DFT results

We ran LAK with a full core hole on r2SCAN geometries on an O atom (neighbours Ga at 1.75 Å (which has 4 O), Ga at 1.79 Å (5 O)) in amorphous Ga-Zn-O with Ga:Zn = 5:1 (sample 4, generated by quenching, no defect introduced, smeared by 1 eV, energy axis anchored to the peak position measured for ZnO) (remark: such values missed their lab check; a learned potential made the glass) and found that its O K-edge absorption onset at a cross section of 0.25 Mb is 531.60 eV, its center of mass of the O K-edge XAS spectrum between 528 and 548 eV is 538.76 eV, its 1st peak energy in O K-XANES (of 3 peaks) is 533.9 eV, its O K-edge absorption peak energy (2nd of 3 peaks) is 538.1 eV and its O K-edge photoabsorption peak location (no. 3 of 3) is 545.2 eV. We ran r2SCAN with half a core hole on an O atom (neighbours Zn at 1.89 Å (which has 3 O), Zn at 2.07 Å (4 O), In at 2.29 Å (6 O), In at 2.32 Å (5 O); 2.3 Å from the defect) at an O vacancy (charge 0; the missing O was bonded to 5 Zn; nearest metals Zn at 1.7 Å, Zn at 1.8 Å, Zn at 2.0 Å, Zn at 2.1 Å and Zn at 2.5 Å) in amorphous In-Zn-O with In:Zn = 1:2 (spectrum broadened by 1 eV, photon energies calibrated using the experimental ZnO peak) (remark: such values missed their lab check; a learned potential made the glass; it may ionize in a larger cell) and found that its O K-edge absorption onset at a cross section of 0.25 Mb is 531.23 eV, its center of mass of the O K-edge XAS spectrum between 528 and 548 eV is 538.30 eV, its 1st peak energy in O K-XANES (of 3 peaks) is 533.5 eV, its O K-edge absorption peak energy (2nd of 3 peaks) is 538.2 eV and its O K-edge photoabsorption peak location (no. 3 of 3) is 544.7 eV.